Calculated properties

Compound, Case, Method, Remark, "Excess energy per surface area (mean of both faces, relative to the crystal and free NH3 at 0 K) [J/m²]", Energy relative to the bulk monoclinic (P21/c) phase and free NH3 at 0 K [meV per cation], "Energy change from the bare film (per NH3 taken up, negative if favorable) [eV]"
Pca2_1 Hf₀.₅Zr₀.₅O₂ (111) slab in vacuum (5 cation layers), "polarization along the c axis, alternating Hf/Zr layers, coverage of 3 NH₃ per 45 Å² on each surface", LDA on r²SCAN+rVV10 geometries, not checked against measurements; includes the effect of the field from its faces' net charge, 0.147, 85.0, -1.363